{"compound": "orthorhombic TlNbO3 (thallium niobate)", "space_group": "No. 57", "method": "PBEsol+U", "remark": "doubtful", "hole mass (harmonic mean over directions) [m_e]": 1.457}
{"compound": "trigonal AlGaInP3", "space_group": "No. 156", "system": "under +4.5% shear between [0001] and [11-20]", "method": "GW (G₀W₀@PBE)", "theoretical band gap [eV]": 1.58}
{"compound": "tetragonal LaOBiTe2", "space_group": "No. 129", "method": "PBE+D3(BJ)", "bulk modulus [GPa]": 56}
{"compound": "monoclinic Ni2PdRuGe4", "space_group": "No. 6", "method": "PET-OMat-S (machine-learned potential)", "formation energy [eV/atom]": -0.29}
{"compound": "Al2NCl", "system": "two-dimensional structure, biaxially strained in plane by +1.5%", "method": "HSE06+D3(BJ)", "theoretical band gap [eV]": 3.46}
{"compound": "ZnSnN2", "space_group": "P-6m2", "system": "-1% uniaxial strain along [1-100]", "method": "DFT-PBEsol", "mean transverse strain [%]": 0.363}
{"compound": "monoclinic Ge4STe3", "space_group": "No. 6", "system": "+4.5% equibiaxial strain in (010)", "method": "r2SCAN+rVV10", "remark": "doubtful", "mean electron effective mass [m_e]": 0.38}
{"compound": "orthorhombic MoW3Se4Te4", "space_group": "No. 25", "system": "-1.5% equibiaxial strain in (010)", "method": "mBJ", "theoretical band gap [eV]": 0.78}